First-principles data

clean Ru(0001) surface, bis(ethylcyclopentadienyl)ruthenium adsorbed on a full inhibitor layer of butyl(dimethylamino)dimethylsilane (bound by SiMe2(nBu)(NMe2) → SiC8H20N* + ½ H2; 1.9 per nm²), 1.57 nm² of surface per supercell / transition-state theory on rev-vdW-DF2//r2SCAN+rVV10 (remark: not checked against measurements; with estimated vibrations) / Arrhenius desorption activation energy of the intact molecule at 250 °C 0.54 eV / common logarithm of k_des in s⁻¹ for the molecularly adsorbed species leaving intact at 150 °C 11.7 / common logarithm of k_des in s⁻¹ for the molecularly adsorbed species leaving intact at 250 °C 13.0
Mo native oxide, modeled as a-MoO₃ with 4.1 OH/nm², bis(ethylcyclopentadienyl)ruthenium adsorbed on a full inhibitor layer of 3-hexyne (bound by hexyne + H* → C6H11*; 2.7 per nm²), 1.46 nm² of surface per supercell / transition-state theory on optB88-vdW//r2SCAN+rVV10 (remark: not checked against measurements; one patch of a glass that a learned potential made; with estimated vibrations) / Arrhenius desorption activation energy of the intact molecule at 250 °C 0.82 eV / common logarithm of k_des in s⁻¹ for the molecularly adsorbed species leaving intact at 150 °C 8.5 / common logarithm of k_des in s⁻¹ for the molecularly adsorbed species leaving intact at 250 °C 10.4 / common logarithm of k_des in s⁻¹ for the molecularly adsorbed species leaving intact at 350 °C 11.6
amorphous SiO2 with 4.1 OH per nm², bis(N,N'-diisopropylacetamidinato)manganese adsorbed on a full inhibitor layer of (dimethylamino)trimethylsilane (bound by SiMe3(NMe2) + H* → SiC3H9* + C2H7N; 2.8 per nm²), less one molecule per cell,, 1.45 nm² cell / transition-state theory on ωB97M-V//r2SCAN+rVV10 (remark: not checked against measurements; crowded by its periodic images; one patch of a glass that a learned potential made; the slab has a lower form; with estimated vibrations) / Arrhenius desorption activation energy of the intact molecule at 250 °C 0.93 eV / common logarithm of k_des in s⁻¹ for the molecularly adsorbed species leaving intact at 150 °C 8.9 / common logarithm of k_des in s⁻¹ for the molecularly adsorbed species leaving intact at 250 °C 11.0 / common logarithm of k_des in s⁻¹ for the molecularly adsorbed species leaving intact at 350 °C 12.4
(2×1)-O/Mo(110) with 1/2 ML of O at 3-fold sites, HfCl4 adsorbed on a full inhibitor layer of aniline (bound by aniline → C6H6N* + ½ H2; 3.9 per nm²), less one molecule per cell,, 1.82 nm² of surface per supercell / transition-state theory on optB88-vdW//r2SCAN+rVV10 (remark: not checked against measurements; it binds more strongly between the inhibitors; rates may be too high at low temperature; with estimated vibrations) / Arrhenius desorption activation energy of the intact molecule at 250 °C 0.66 eV / common logarithm of k_des in s⁻¹ for the molecularly adsorbed species leaving intact at 150 °C 8.6 / common logarithm of k_des in s⁻¹ for the molecularly adsorbed species leaving intact at 250 °C 10.1 / common logarithm of k_des in s⁻¹ for the molecularly adsorbed species leaving intact at 350 °C 11.1
amorphous HfO₂ with 6.7×10¹⁴ OH/cm², (cyclopentadienyl)tris(dimethylamido)zirconium adsorbed on a full inhibitor layer of butanethiol (bound by BuSH + OH* → C4H9S* + H2O; 3.3 per nm²), 1.19 nm² of surface per supercell / transition-state theory on optB88-vdW//r2SCAN+rVV10 (remark: not checked against measurements; one patch of a glass that a learned potential made; with estimated vibrations) / Arrhenius desorption activation energy of the intact molecule at 250 °C 0.99 eV / common logarithm of k_des in s⁻¹ for the molecularly adsorbed species leaving intact at 150 °C 7.2 / common logarithm of k_des in s⁻¹ for the molecularly adsorbed species leaving intact at 250 °C 9.5 / common logarithm of k_des in s⁻¹ for the molecularly adsorbed species leaving intact at 350 °C 11.0
bare TiN(100), MoO2Cl2 adsorbed on a full inhibitor layer of iodoethane (bound by EtI → C2H5* + I*; 1.7 per nm²), less one molecule per cell,, 1.78 nm² cell / transition-state theory on optB88-vdW//r2SCAN+rVV10 (remark: not checked against measurements; its electronic state is in doubt; the inhibitors move aside, over an unknown barrier; with estimated vibrations) / Arrhenius desorption activation energy of the intact molecule at 400 °C 4.03 eV / common logarithm of k_des in s⁻¹ for the molecularly adsorbed species leaving intact at 250 °C -19.8 / common logarithm of k_des in s⁻¹ for the molecularly adsorbed species leaving intact at 400 °C -11.1 / common logarithm of k_des in s⁻¹ for the molecularly adsorbed species leaving intact at 550 °C -5.6
clean W(110) surface, MoO2Cl2 adsorbed on a full inhibitor layer of butanethiol (bound by BuSH → C4H9S* + ½ H2; 6.1 per nm²), less one molecule per cell,, 1.48 nm² of surface per supercell / transition-state theory on r2SCAN+rVV10 (remark: not checked against measurements; it binds more strongly between the inhibitors; the adsorbed precursor is ionized, so this holds only at about one per cell; the reference layer relaxed to a lower form; with estimated vibrations) / Arrhenius desorption activation energy of the intact molecule at 400 °C 0.91 eV / log10 of the desorption prefactor of the molecularly adsorbed species in s⁻¹ at 400 °C 16.4 / common logarithm of k_des in s⁻¹ for the molecularly adsorbed species leaving intact at 250 °C 7.6 / common logarithm of k_des in s⁻¹ for the molecularly adsorbed species leaving intact at 400 °C 9.6 / common logarithm of k_des in s⁻¹ for the molecularly adsorbed species leaving intact at 550 °C 10.8
clean Cu(111) surface, (1-ethyl-1,4-cyclohexadiene)(ethylbenzene)ruthenium adsorbed on a full inhibitor layer of acetylacetone (enol) (bound by Hacac → C5H7O2* + ½ H2; 2.7 per nm²), less one molecule per cell,, 1.48 nm² of surface per supercell / transition-state theory on optB88-vdW//r2SCAN+rVV10 (remark: not checked against measurements; the inhibitors move aside, over an unknown barrier; with estimated vibrations) / Arrhenius desorption activation energy of the intact molecule at 250 °C 1.26 eV / common logarithm of k_des in s⁻¹ for the molecularly adsorbed species leaving intact at 150 °C 4.0 / common logarithm of k_des in s⁻¹ for the molecularly adsorbed species leaving intact at 250 °C 6.9 / common logarithm of k_des in s⁻¹ for the molecularly adsorbed species leaving intact at 350 °C 8.9